DFT results

AlSbO4 in Cmmm by r²SCAN → E_f -2.31 eV per atom